Simulation summary

## splitting of YF₂(H₂O)-OY(OH)₂(H₂O) (Y₂O₃ model cluster) at the Y–O bond by H₂O₂ (its O–O bond remaining unbroken) under aqueous conditions, with 3 extra explicit water molecules and 1 M etchant, route where the new group first attaches to the metal
r2SCAN-D4/SMD//B3LYP-D4 results
remark: this method missed its lab check; the change with temperature is unreliable; the metal has fewer neighbors than in many solids, so may react far more easily than its film; the metal may hold too few waters; ωB97M-V's barriers on metals are below measured ones; forms with a further bridge, which can be much lower, were left out
log10 k (Eyring, per bond, k in s⁻¹, 80 °C, 1 M etchant): 7.6

## the aqueous cleavage of the Si-Si bond of Si(SiH3)(OH)2-SiH3 (a cluster model of silicon) by HF with acetic acid, 3 further explicit waters, etchant at 1 mol/L, its parts already together, associative path
r2SCAN-D4/SMD//B3LYP-D4 results
remark: this method missed its lab check; the change with temperature is unreliable
base-10 logarithm of the per-bond Eyring rate in s⁻¹ at 80 °C and a pre-associated etchant concentration of 1 mol L⁻¹: 2.1

## H₃O⁺-promoted hydrolysis of the Si–O bond in the Hf silicate model cluster Si(OH)₃-OHf(OH)₃ in water, microsolvated by 3 extra waters, 1 mol/L etchant, associative route
LC-ωPBE-D3(BJ)/SMD//B3LYP-D4 results
remark: this method missed its lab check; the change with temperature is unreliable; the metal has fewer neighbors than in many solids, so may react far more easily than its film; the metal may hold too few waters; forms with a further bridge, which can be much lower, were left out
log10 k (Eyring, per bond, k in s⁻¹, 80 °C, 1 M etchant): 1.9
log10 k (Eyring, per bond, k in s⁻¹, 160 °C, 1 M etchant): 3.8

## hydrolysis of the Si–H bond of the silicon cluster model Si(SiH₃)(OH)₂-H in water, associative route in pure H₂O, 3 explicit waters in addition to the reactants
ωB97M-V/C-PCM//B3LYP-D4 results
remark: this method missed its lab check; the change with temperature is unreliable
base-10 logarithm of the per-bond Eyring rate (s⁻¹) in neat water at 80 °C: -3.4
base-10 logarithm of the per-bond Eyring rate (s⁻¹) in neat water at 160 °C: -2.0

## the aqueous cleavage of the Si-As bond of Si(OH)3-AsH2 (a cluster model of arsenic-doped silicon) by water, 3 further explicit waters, in pure water, associative path
PBE0-D3(BJ)/SMD//B3LYP-D4 results
remark: this method missed its lab check; the change with temperature is unreliable
base-10 logarithm of the per-bond Eyring rate (s⁻¹) in neat water at 80 °C: 0.8
base-10 logarithm of the per-bond Eyring rate (s⁻¹) in neat water at 160 °C: 1.8

## the aqueous oxidation of the Si-Ge bond of SiH(GeH3)(SiH3)-GeH3 (a cluster model of SiGe) by H2O2, 3 further explicit waters, etchant at 1 mol/L, multistep oxidation
LC-ωPBE-D3(BJ)/SMD//B3LYP-D4 results
remark: this method missed its lab check; the change with temperature is unreliable; ωB97M-V's barriers for Ge and SiGe are far above those from measured etch rates
log10 k (Eyring, per bond, k in s⁻¹, 80 °C, 1 M etchant): -12.2

## hydrolytic cleavage of the silicon–tin bond of the SiGeSn model compound Si(OH)₃-SnH₃ by H2O in an aqueous medium, associative route in pure H₂O, 3 explicit waters in addition to the reactants
PBE0-D3(BJ)/SMD//B3LYP-D4 results
remark: this method missed its lab check; the change with temperature is unreliable
base-10 logarithm of the per-bond Eyring rate (s⁻¹) in neat water at 80 °C: 2.7
base-10 logarithm of the per-bond Eyring rate (s⁻¹) in neat water at 160 °C: 3.0

## breaking of the silicon–germanium bond of Si(GeH₃)(OH)₂-GeH₃, a cluster mimicking SiGe, by the F⁻ anion with the NH₄⁺ cation in water, associative mechanism, 3 additional explicit waters, preformed etchant complex at 1 mol/L
ωB97M-V/C-PCM//B3LYP-D4 results
remark: this method missed its lab check; the change with temperature is unreliable; ωB97M-V's barriers for Ge and SiGe are far above those from measured etch rates
base-10 logarithm of the per-bond Eyring rate in s⁻¹ at 80 °C and a pre-associated etchant concentration of 1 mol L⁻¹: 6.7

## Si–Si bond rupture in aqueous medium with F⁻ as the etching species (silicon represented by the cluster Si(OH)₂F–SiH₃), microsolvated by 3 extra waters, 1 mol/L etchant, associative route
LC-ωPBE-D3(BJ)/SMD//B3LYP-D4 results
remark: this method missed its lab check; the change with temperature is unreliable
log10 k (Eyring, per bond, k in s⁻¹, 80 °C, 1 M etchant): 0.0

## aqueous cleavage of the B-N bond of B(OH)2-NHB(NH2)2 (a cluster model of boron nitride) by HF, microsolvated by 3 extra waters, 1 mol/L etchant, associative route
PBE0-D3(BJ)/SMD//B3LYP-D4 results
remark: this method missed its lab check; the change with temperature is unreliable
log10 k (Eyring, per bond, k in s⁻¹, 80 °C, 1 M etchant): 2.1

## aqueous cleavage of the Hf-O bond of Hf(OH)3-OZr(OH)3 (a cluster model of doped or mixed HfO2) by acid hydrolysis with H3O⁺, hydrolysis reaction, 3 additional explicit waters, etchant concentration 1 mol/L
r2SCAN-D4/SMD//B3LYP-D4 results
remark: this method missed its lab check; the change with temperature is unreliable; the metal has fewer neighbors than in many solids, so may react far more easily than its film; the metal may hold too few waters; ωB97M-V's barriers on metals are below measured ones; forms with a further bridge, which can be much lower, were left out
log10 k (Eyring, per bond, k in s⁻¹, 80 °C, 1 M etchant): 4.9
log10 k (Eyring, per bond, k in s⁻¹, 160 °C, 1 M etchant): 6.3

## the aqueous cleavage of the Si-N bond of Si(NH2)2F-NHSiH3 (a cluster model of silicon nitride) by acid hydrolysis with H3O⁺, 3 further explicit waters, etchant at 1 mol/L, associative path
PBE0-D3(BJ)/SMD//B3LYP-D4 results
remark: this method missed its lab check; the change with temperature is unreliable; probably overstates the barrier, as another protonated group would leave first; ωB97M-V's Si-N barriers are far below those from measured etch rates
log10 k (Eyring, per bond, k in s⁻¹, 80 °C, 1 M etchant): 8.1
log10 k (Eyring, per bond, k in s⁻¹, 160 °C, 1 M etchant): 8.6

## Si-Si bond cleavage in Si(SiH₃)₂(OH)-SiH₃ (a cluster model of silicon) by HF in aqueous solution, 1 further explicit water, etchant at 1 mol/L, associative path
DLPNO-CCSD(T)/CBS//B3LYP-D4 plus ωB97M-V/SMD solvation results
remark: this method missed its lab check; the change with temperature is unreliable; a lower path may exist
log10 k (Eyring, per bond, k in s⁻¹, 80 °C, 1 M etchant): -10.7

## aqueous cleavage of the Si-N bond of Si(NH2)3-NHSiH3 (a cluster model of silicon nitride) by HO2⁻ (keeping its O-O bond), microsolvated by 3 extra waters, 1 mol/L etchant, associative route
ωB97M-V/C-PCM//B3LYP-D4 results
remark: this method missed its lab check; the change with temperature is unreliable; ωB97M-V's Si-N barriers are far below those from measured etch rates
log10 k (Eyring, per bond, k in s⁻¹, 80 °C, 1 M etchant): 1.1

## silicon nitride wet-etch step in which H2O cleaves the Si-N bond of the model cluster Si(NHSiH₃)F₂-NHSiH₃ in aqueous solution, associative route in pure H₂O, 3 explicit waters in addition to the reactants
LC-ωPBE-D3(BJ)/SMD//B3LYP-D4 results
remark: this method missed its lab check; the change with temperature is unreliable; ωB97M-V's Si-N barriers are far below those from measured etch rates
base-10 logarithm of the per-bond Eyring rate (s⁻¹) in neat water at 80 °C: 6.0
base-10 logarithm of the per-bond Eyring rate (s⁻¹) in neat water at 160 °C: 5.9

## Ge(GeH₃)(OH)₂-GeH₃ + Cl₂ reaction in water (Ge–Ge bond oxidation, Ge cluster model), 3 additional explicit water molecules, 1 M etchant, single-step oxidation
r2SCAN-D4/SMD//B3LYP-D4 results
remark: this method missed its lab check; the change with temperature is unreliable; ωB97M-V's barriers for Ge and SiGe are far above those from measured etch rates
log10 k (Eyring, per bond, k in s⁻¹, 80 °C, 1 M etchant): 4.4

## the aqueous cleavage of the Si-N bond of Si(NHSiH3)F2-NHSiH3 (a cluster model of silicon nitride) by OH⁻, 3 further explicit waters, etchant at 1 mol/L, associative path
PBE0-D3(BJ)/SMD//B3LYP-D4 results
remark: this method missed its lab check; the change with temperature is unreliable; ωB97M-V's Si-N barriers are far below those from measured etch rates
log10 k (Eyring, per bond, k in s⁻¹, 80 °C, 1 M etchant): 4.4

## hydrolytic Si–N scission mediated by aqueous NH₃ in a Si(OH)₃-N(SiH₃)₂ cluster representing silicon nitride, microsolvated by 3 extra waters, 1 mol/L etchant, associative route
r2SCAN-D4/SMD//B3LYP-D4 results
remark: this method missed its lab check; the change with temperature is unreliable; ωB97M-V's Si-N barriers are far below those from measured etch rates
log10 k (Eyring, per bond, k in s⁻¹, 80 °C, 1 M etchant): 2.3

## aqueous cleavage of the Si-Ge bond of Si(OSiH3)(GeH3)2-GeH3 (a cluster model of SiGe under its native oxide) by F⁻, microsolvated by 3 extra waters, 1 mol/L etchant, associative route
PBE0-D3(BJ)/SMD//B3LYP-D4 results
remark: this method missed its lab check; the change with temperature is unreliable; ωB97M-V's barriers for Ge and SiGe are far above those from measured etch rates
log10 k (Eyring, per bond, k in s⁻¹, 80 °C, 1 M etchant): 0.3

## Si-O bond breaking by OH⁻ (aqueous, SiO_xN_y cluster model SiF₃-OSi(NH₂)₃), microsolvated by 3 extra waters, 1 mol/L etchant, associative route
LC-ωPBE-D3(BJ)/SMD//B3LYP-D4 results
remark: this method missed its lab check; the change with temperature is unreliable
log10 k (Eyring, per bond, k in s⁻¹, 80 °C, 1 M etchant): 4.6

## aqueous reaction in which the HO₂⁻ anion oxidizes the silicon–germanium bond of the SiGe model cluster SiH₂(OH)-Ge(GeH₃)₃, 3 extra explicit H2O, [etchant] = 1 M, multistep oxidation pathway
ωB97M-V/C-PCM//B3LYP-D4 results
remark: this method missed its lab check; the change with temperature is unreliable; ωB97M-V's barriers for Ge and SiGe are far above those from measured etch rates
log10 k (Eyring, per bond, k in s⁻¹, 80 °C, 1 M etchant): 8.5

## the aqueous oxidation of the Si-C bond of Si(OSiH3)3-CH3 (a cluster model of a low-k organosilicate) by H2SO5, 3 further explicit waters, etchant at 1 mol/L, its parts already together, multistep oxidation
PBE0-D3(BJ)/SMD//B3LYP-D4 results
remark: this method missed its lab check; the change with temperature is unreliable
base-10 logarithm of the per-bond Eyring rate in s⁻¹ at 80 °C and a pre-associated etchant concentration of 1 mol L⁻¹: -11.8
base-10 logarithm of the per-bond Eyring rate in s⁻¹ at 130 °C and a pre-associated etchant concentration of 1 mol L⁻¹: -10.1

## the aqueous cleavage of the Si-O bond of Si(CH3)3-OSi(OH)3 (a cluster model of a silylated oxide or low-k film) by HF, 3 further explicit waters, etchant at 1 mol/L, associative path
ωB97M-V/C-PCM//B3LYP-D4 results
remark: this method missed its lab check; the change with temperature is unreliable
log10 k (Eyring, per bond, k in s⁻¹, 80 °C, 1 M etchant): -8.0

## HF-mediated Sn–O bond scission in the SnO₂ model cluster Sn(OH)₃-OSn(OH)₃ in water, with 4 extra explicit water molecules and 1 M etchant, route where the new group first attaches to the metal
PBE0-D3(BJ)/SMD//B3LYP-D4 results
remark: this method missed its lab check; the change with temperature is unreliable; the metal has fewer neighbors than in many solids, so may react far more easily than its film; the metal may hold too few waters; ωB97M-V's barriers on metals are below measured ones; forms with a further bridge, which can be much lower, were left out
log10 k (Eyring, per bond, k in s⁻¹, 80 °C, 1 M etchant): 4.6